Calculated properties

Compound, Symmetry, Case, Method, Remark, Formation enthalpy [eV per atom]
Ba3P2S8, P-3m1, -, PET-OMAD-S (machine-learned potential), -, -1.31
tetragonal NiAgCu₂, I4/mmm, -, DFT (LDA), doubtful: it includes the strain energy of another functional's geometry, 0.13
hexagonal V₂NAs, P6₃/mmc, -, DFT-HSE06, doubtful: it includes the strain energy of another functional's geometry, -0.79
monoclinic MnCoFe₂Pt₄Pd₂Ni₂, Pm, -, DFT-r2SCAN, -, -0.17
orthorhombic TaW₃Mo₈, Immm, -, MS-B86bl, doubtful: it includes the strain energy of another functional's geometry, -0.06
monoclinic HfPt₄S₄Se₆, C2/m, -, PET-OMat-S (machine-learned potential), doubtful: it includes the strain energy of another functional's geometry, -0.60
orthorhombic ZrSnSe₄, Imm2, "ultrathin sheet, number of layers: 1", r2SCAN+rVV10, -, -0.89
tetragonal Ca₄In₂Ga₂PN₃, I4mm, -, DFT-r2SCAN, -, -0.74
tetragonal Ag₃Te₂, P-42₁m, -, DFT-HSE06, doubtful: it includes the strain energy of another functional's geometry, -0.10
CaRuCoAs2, I-4m2, -, MACE-MPA-0 (machine-learned potential), -, -0.61
tetragonal NbW₄Mo₅, P4/mmm, -, DFT-HSE06, doubtful: it includes the strain energy of another functional's geometry, -0.05
Mg2GeO4, P-3m1, -, r2SCAN+D3(BJ), -, -2.58